First-principles data

## Ag2 In1 Sc3 [No. 123]
GGA-PBEsol results
ΔEf: -0.37 eV/atom

## Gd4 O7 Pd1 [No. 12]
GGA-PBEsol results
ΔEf: -3.04 eV/atom

## Be1 Cu3 S4 [No. 215]
PBEsol+DMFT results
largest persistent d-electron local moment in the paramagnet: 0.012 Bohr magnetons
largest instantaneous d-electron local moment: 0.384 Bohr magnetons
effective mass enhancement: 1.004

## InAl3N3Sb [Cm]
GGA-PBEsol results
ΔEf: -0.63 eV/atom

## Al1 B1 Sb2 [No. 8]
GGA-PBEsol results
density ρ: 6.084 g/cm³
mean nearest-neighbour distance: 2.285 Å
cell parameter a: 5.921 Å
b: 5.051 Å
lattice constant c: 5.538 Å
β (conventional cell): 112.0 deg

## O9 Sr3 Ta2 Ti1 [No. 164], uniaxial [11-20] strain of -2.4%
mBEEF results
DOS near EF (about ±0.4 eV): 0.229 states/eV per atom
energy relative to the unstrained structure: 5.918 meV atom⁻¹
uniaxial stress (tension positive): -5.952 GPa

## Mn1 O6 Sc2 Zr1 [No. 146]
r²SCAN results
density ρ: 4.587 g/cm³
mean nearest-neighbour distance: 2.064 Å
cell parameter a: 5.383 Å
lattice constant c: 14.37 Å
mean bond length between the Zr site and its 6 nearest neighbours: 2.118 Å

## Ga3 Ir2 Mg2 [No. 12], under biaxial strain of +2.4% in the (001) plane
r²SCAN results
cell parameter a: 9.720 Å
b: 3.967 Å
lattice constant c: 6.747 Å
density ρ: 8.827 g/cm³
mean nearest-neighbour distance: 2.587 Å
shortest Mg nearest-neighbour distance: 2.804 Å